DFT results

[DFT-PBEsol] monoclinic Pd3FeSi2 in P2_1/m, monoclinic: density ρ = 9.00 g/cm³, signed distance to the hull of all other phases (positive above) = 80 meV per atom, total DOS at the Fermi energy = 0.35 per eV per atom
[DFT (r2SCAN)] ZrTi2Fe in Cmcm: density ρ = 5.88 g/cm³, E_coh = 4.95 eV per atom, total DOS at the Fermi energy = 0.939 per eV per atom
[r²SCAN+U+rVV10] triclinic V2OCl4 in P-1, triclinic: average volume per atom = 20 A^3/atom
[DFT (r2SCAN)] trigonal Ni4Ba9Na2O18 in P321, trigonal: net magnetic moment μ = 0.0 μB per atom
[r²SCAN+rVV10] GaSn2Sb in R3m: shear modulus of elasticity = 28 GPa, Young's modulus of elasticity = 70 GPa
[DFT (r2SCAN)] cubic Li3Sb in Fm-3m, cubic: density ρ = 3.38 g/cm³, signed distance to the hull of all other phases (positive above) = 10 meV per atom, E_coh = 2.55 eV per atom [experiment: density = 3.29 g/cm³ (β)]
[r²SCAN+rVV10] tetragonal Ti4Te5 in I4/mmm, tetragonal (remark: the magnetic order is undecided): net magnetic moment μ = 0.0 μB per atom
[DFT (r2SCAN)] tetragonal Rh2FeNb in I4/mmm, tetragonal: average volume per atom = 14 A^3/atom
[DFT (r2SCAN)] cubic Cu6CaO8 in Fm-3m, cubic (remark: the magnetic order is undecided): net magnetic moment μ = 0.1 μB per atom
[r²SCAN+rVV10] monoclinic SnInSiN3 in Cc, monoclinic: net magnetic moment μ = 0.0 μB per atom
[DFT (r2SCAN)] tetragonal CrTaC in P4/nmm, tetragonal: formation energy = -0.4 eV per atom
[r²SCAN+rVV10] GeBPO5 in P212121, no spin: formation energy = -2.2 eV per atom
[DFT (r2SCAN)] trigonal Al3Ni2Mn in P-3m1, trigonal: largest local moment = 3.36 μ_B, Js = 0.00 T, magnitude of the spin polarization at the Fermi level = 0.00 %, energy gain of the FM state over the most stable alternative spin configuration = -31 meV per magnetic atom
[DFT (r2SCAN)] LaMoN3 in Pna21, (010) surface: valence band maximum below the vacuum level = 5.2 eV
[hybrid DFT (HSE06)] triclinic CdBr2Cl3 in P-1, triclinic: calculated smallest direct gap = 2.60 eV, calculated energy gap including spin-orbit interaction = 2.52 eV
[DFT (r2SCAN)] monoclinic Mn2O5As in C2/c, monoclinic: net magnetic moment μ = 0.0 μB per atom